Computed values

[PBEsol] ZrNi5As (space group P4/mmm), neutral antisite Ni on the Zr sublattice (NiZr), 28-atom supercell, elemental reference states: E_form = 2.1 eV
[PBEsol] triclinic cupric tungstate (space group P-1), (100) facet, t_film = 9.3 Å (remark: not the ground state; doubtful): surface energy per unit area = 2.8 J/m2
[r2SCAN] Ga3Al3P4As2 (space group P-4m2), neutral Al vacancy (next to 4 P), 24-atom cell: average nearest-neighbor outward relaxation at the defect site = 0.007 angstrom, largest displacement magnitude among host-lattice atoms = 0.062 angstrom
[MACE-MPA-0 (machine-learned potential)] MnPd4Ni4 (space group I4/mmm): ΔH_f = -0.1 eV per atom
[MACE-MPA-0 (machine-learned potential)] V4Co5RhPt2 (space group Cm): bulk elastic modulus = 209 GPa
[LDA] Ru4Ir4Co, (100)-oriented slab, roughly 8 angstroms thick, using the ordered phase's crystallographic axes, outermost iridium atoms replaced by rhodium (remark: doubtful): work function φ = 4.5 eV
[HISS] La4SnPTe2 (space group P2/m), neutral antisite P on the Te sublattice (PTe) (site 2 of 2), calculated in a cell of 32 atoms: mean density of states in a window of roughly ±0.4 eV centred on E_F = 0.246 states/eV per atom
[PBEsol] CaPtGe (space group P-62m): bulk elastic modulus = 98 GPa
[r2SCAN] Y4CSn2 (space group I4/mmm), (100) facet, t_film = 4.7 Å: surface energy per unit area = 1.0 J/m2
[LDA] Ta4V2Si5 (space group C2/c), Ge replacing Si (Ge(Si)) (next to 3 Si, 5 Ta and 2 V), 1/20 substitution (remark: doubtful: it includes the strain energy of another functional's geometry): substitution energy = 0.6 eV
[HSE06] Ga5AlAs3Sb3 (space group Pm), Fe replacing Ga (FeGa) (site 3 of 5), 1/10 substitution: calculated energy gap between occupied and unoccupied states = 0.000 eV
[PET-OMat-S (machine-learned potential)] SrPd2Sb (space group Pnma), (100) facet, t_film = 3.9 Å: surface energy per unit area = 0.7 J/m2
[PBEsol] T′-lanthanum copper oxide (space group I4/mmm), W replacing La (WLa), 1/10 substitution: substitution energy = 4.2 eV
[r2SCAN+rVV10] Mn2IrCo2PtGa2 (space group P-4m2): mean density of states in a window of roughly ±0.4 eV centred on E_F = 0.433 states/eV per atom, DOS spin polarization near E_F = 23.17 %, maximum local spin moment = 3.510 μ_B
[WC] Ti2Nb3N5 (space group C2/m), (001) facet, t_film = 19.4 Å: mean density of states in a window of roughly ±0.2 eV centred on E_F = 0.381 states/eV per atom
[r2SCAN] CoSb2O3Br2, Pb replacing Sb (PbSb) in a sheet, with 12.5% lead (remark: not the ground state): net spin magnetisation per cell = 13 μ_B, maximum local spin moment = 2.643 μ_B
[LDA (VWN)] rock-salt scandium(III) nitride (space group Fm-3m): mean density of states in a window of roughly ±0.4 eV centred on E_F = 0.042 states/eV per atom
[HSE06] barium hydride nitride (space group P-3m1): bulk elastic modulus = 33 GPa
[HSE06] CaRhSn2 (space group Cmcm), (001) facet, t_film = 11.2 Å (remark: doubtful: it includes the strain energy of another functional's geometry): surface energy per unit area = 1.0 J/m2
[PBEsol] ordered Mo0.25W0.75Rh2 (space group Cm): atomic volume = 14 Å³ per atom
[PBEsol] CaIrPtSi2 (space group P4/nmm), (100) facet, t_film = 4.1 Å: surface energy per unit area = 1.6 J/m2
[r2SCAN] Y2IrSi (space group Amm2), (010) facet, t_film = 6.2 Å: average nearest-neighbor distance = 2.642 angstrom, slab thickness d between the centres of the outermost atoms = 4.439 angstrom, smallest interatomic separation = 2.313 angstrom
[r2SCAN+rVV10] manganese(II) fluorosulfate (space group P-3): calculated band-gap energy = 4.2 eV
[optB88-vdW] La2AgGa2 (space group C2/m), neutral vacancy on the La sublattice (VLa) (11-fold site), calculated in a cell of 30 atoms: mean density of states in a window of roughly ±0.4 eV centred on E_F = 0.844 states/eV per atom
[r2SCAN] Fe3SnGe (space group R-3m): mean density of states in a window of roughly ±0.2 eV centred on E_F = 0.582 states/eV per atom, DOS spin polarization near E_F = -16.37 %, maximum local spin moment = 2.586 μ_B
[r2SCAN] Mo2Rh2Pt5 (space group C2/m), (100) surface, 8.2 Å film (remark: doubtful: the k-mesh, or the interpolation on it, may be too coarse): mean density of states in a window of roughly ±0.2 eV centred on E_F = 0.908 states/eV per atom
[PET-OMat-S (machine-learned potential)] Na3Ba3AsSb2 (space group P-62m), (10-10) facet, t_film = 14.4 Å: surface energy per unit area = 0.5 J/m2
[PET-OMAD-S+D3(BJ) (machine-learned potential)] ordered Mg0.25Zn0.75S0.5Se0.5 (space group Pm), neutral antisite Mg on the Zn sublattice (MgZn) (site 3 of 3), 32-atom supercell, elemental reference states: E_form = -1.2 eV
[AM05] Pd2AsTe (space group P21/c), (010) facet, t_film = 9.7 Å: mean density of states in a window of roughly ±0.2 eV centred on E_F = 0.577 states/eV per atom
[HSEsol] ordered LaZr0.5Ti0.5Si (space group P-4m2): mean density of states in a window of roughly ±0.4 eV centred on E_F = 0.810 states/eV per atom
[PET-OMAD-S (machine-learned potential)] Ru2AlSi (space group P4/mmm): second-order elastic constant C44 = 106.0 GPa, Voigt-Reuss-Hill Poisson ratio ν_VRH = 0.287, polycrystalline longitudinal elastic wave velocity v_l = 6.596 km s⁻¹, transverse acoustic velocity v_T in polycrystalline form = 3.606 km s⁻¹, Debye temperature from elastic wave velocities = 514.0 K
[HSE06] Ir2PdSi2 (space group P4/mbm): mean density of states in a window of roughly ±0.2 eV centred on E_F = 0.252 states/eV per atom